[r²SCAN] Cu2Ni3Se8 (C2/m): mean Bader charge on copper atoms = 0.50 e, mean Bader charge on nickel atoms = 0.49 e, mean Bader charge on selenium atoms = -0.31 e
[r²SCAN+U] Li₂MnF₆ (P-3m1, No. 164): mean Bader charge on lithium atoms = 0.92 e, mean Bader charge on manganese atoms = 2.29 e, mean Bader charge on fluorine atoms = -0.69 e
[r²SCAN+rVV10] C₁₆H₁₆NOP (P2₁, No. 4): mean Bader charge on carbon atoms = 0.02 e, mean Bader charge on hydrogen atoms = 0.05 e, mean Bader charge on phosphorus atoms = 1.19 e, mean Bader charge on oxygen atoms = -1.16 e, mean Bader charge on nitrogen atoms = -1.30 e
[r²SCAN] Ti2Cu2GeSiAs2 (P-4m2): mean Bader charge on titanium atoms = 1.41 e, mean Bader charge on copper atoms = 0.11 e, mean Bader charge on germanium atoms = -0.65 e, mean Bader charge on silicon atoms = -0.40 e, mean Bader charge on arsenic atoms = -1.00 e
[r²SCAN+rVV10] C₁₇H₁₅NNiO₅S (P-1, No. 2): mean Bader charge on nitrogen atoms = -1.32 e, mean Bader charge on hydrogen atoms = 0.07 e, mean Bader charge on nickel atoms = 1.28 e, mean Bader charge on carbon atoms = 0.29 e, mean Bader charge on oxygen atoms = -1.22 e, mean Bader charge on sulfur atoms = 0.19 e
[r²SCAN] Hf₂TiAuC (P4/mmm, No. 123): mean Bader charge on hafnium atoms = 1.70 e, mean Bader charge on titanium atoms = 1.43 e, mean Bader charge on gold atoms = -2.44 e, mean Bader charge on carbon atoms = -2.38 e
[r²SCAN+rVV10] Sr₄AuBi₂Sb₂ (C2/m, No. 12): mean Bader charge on strontium atoms = 1.41 e, mean Bader charge on gold atoms = -0.92 e, mean Bader charge on bismuth atoms = -1.01 e, mean Bader charge on antimony atoms = -1.34 e
[r²SCAN] Sc₁₂HfAl₃ (P4/mmm, No. 123): mean Bader charge on scandium atoms = 0.85 e, mean Bader charge on hafnium atoms = -2.68 e, mean Bader charge on aluminum atoms = -2.32 e
[r²SCAN] YCo (Pnma): mean Bader charge on yttrium atoms = 1.48 e, mean Bader charge on cobalt atoms = -1.48 e
[r²SCAN] Sr₆SnO₈ (Fm-3m, No. 225): mean Bader charge on strontium atoms = 1.56 e, mean Bader charge on tin atoms = 2.42 e, mean Bader charge on oxygen atoms = -1.47 e
[r²SCAN] MnPd₂Au (P4/mmm, No. 123): mean Bader charge on manganese atoms = 1.02 e, mean Bader charge on palladium atoms = -0.27 e, mean Bader charge on gold atoms = -0.47 e
[r²SCAN] Hf₂TaCo₂ (Immm, No. 71): mean Bader charge on hafnium atoms = 1.42 e, mean Bader charge on tantalum atoms = 0.22 e, mean Bader charge on cobalt atoms = -1.53 e
[r²SCAN] Y₂FeNiAl₄ (Amm2, No. 38): mean Bader charge on yttrium atoms = 1.58 e, mean Bader charge on iron atoms = -2.70 e, mean Bader charge on nickel atoms = -3.03 e, mean Bader charge on aluminum atoms = 0.64 e
[r²SCAN] Sr₂ScPd₃Sb₄ (P-4m2, No. 115): mean Bader charge on strontium atoms = 1.44 e, mean Bader charge on scandium atoms = 1.52 e, mean Bader charge on palladium atoms = -0.75 e, mean Bader charge on antimony atoms = -0.54 e
[r²SCAN] YScPt₂ (P2₁/m, No. 11): mean Bader charge on yttrium atoms = 1.77 e, mean Bader charge on scandium atoms = 1.63 e, mean Bader charge on platinum atoms = -1.70 e
[r²SCAN] Sr₃Zn₄Sn₂ (C2/m, No. 12): mean Bader charge on strontium atoms = 1.38 e, mean Bader charge on zinc atoms = -0.43 e, mean Bader charge on tin atoms = -1.20 e